formula; space group; system; theory; remark; result
Li14Mn2O9; P-3; -; r²SCAN; -; V/N 9 Å³/atom
HfPd2In; P4/mmm; -; AM05; doubtful: it includes the strain energy of another functional's geometry; enthalpy of formation -0.7 eV/atom
ZnAs2Te; R3m; biaxial ε∥ = -0.5%, (0001) plane; LDA; -; effective mass of electrons 0.19 m₀
ordered ScSn0.75Ge0.25; Pmm2; -; r²SCAN; -; V/N 23 Å³/atom
double perovskite Pb2FeMoO6; -; using the Ba2FeMoO6 cell parameters; mBEEF; -; net magnetization 0.4 μ_B/atom
chalcopyrite-type zinc silicon phosphide; -; biaxial ε∥ = -1.6%, (001) plane; PET-OMat-S+D3(BJ) (machine-learned potential); -; V/N 18 Å³/atom
Pd2AlSn; P21/c; uniaxial strain ε = -2.4% along [001]; r²SCAN; -; V/N 17 Å³/atom
CuScSeTe; R3m; -; MN12-L; doubtful: the gap is so narrow that the bands may be crossed or inverted; theoretical lowest direct band-gap energy E_dir 1.147 eV